DFT results

Within optB88-vdW//rev-vdW-DF2, the surface reaction HCHO_ads → HCO_ads + H_ads on Mo(110) with 10.7 × 10¹⁴ cm⁻² of preadsorbed O (A = 1.12 nm²) (remark: the same calculation in rev-vdW-DF2 missed its lab check on clean surfaces' barriers; the layer has a lower arrangement that the search missed; any barrier to entering the layer is left out) is found to have a saddle-point energy with respect to the gaseous reactant of -1.06 eV.